r²SCAN+rVV10 run on C₄H₆Cl₂N₂OV (P1̄) finished: elastic stiffness C24 = 0.0 GPa, elastic stiffness C25 = -5.0 GPa, elastic stiffness C26 = -3.0 GPa, elastic stiffness C34 = -2.4 GPa, elastic stiffness C35 = -3.2 GPa, elastic stiffness C36 = 4.4 GPa
r²SCAN run on MoRh₃Ga₂ (P4/mmm) finished: 4d orbital population per Mo atom (occupied states) = 5.0, band center ε_4d − E_F of occupied Mo states = -2.90 eV, 4d orbital population per Rh atom (occupied states) = 8.3, band center ε_4d − E_F of occupied Rh states = -3.23 eV, 4s orbital population per Ga atom (occupied states) = 1.0, band center ε_4s − E_F of occupied Ga states = -8.19 eV
r²SCAN run on Ti3RhIr2 (P4/mmm) finished: CIELAB lightness L* = 78, CIELAB red-green coordinate a* = 0.00, b* coordinate in CIELAB colour space = 0.00, chroma C* = 0.00
r²SCAN+rVV10 run on Cs₂Sm₂ZrS₆ (C2/m) finished: Zr–S nearest-neighbor distance = 2.60 angstrom, Sm–S nearest-neighbor distance = 2.79 angstrom, Cs–S nearest-neighbor distance = 3.45 angstrom